Computed values

At the r2SCAN+rVV10 level, the reaction SiH2Cl2 → SiH2Cl* + Cl* (dissociative adsorption) on Si(100) p(2×2) with buckled dimers and no adsorbates (simulation box cross-sectional area: 1.18 nm2) shows a Si-Si distance at the transition state (a bond that the reaction forms) of 2.86 Å, a Cl-Si distance at the transition state (a bond that the reaction forms) of 2.34 Å and a Si-Cl distance at the transition state (a bond that the reaction breaks) of 2.20 Å.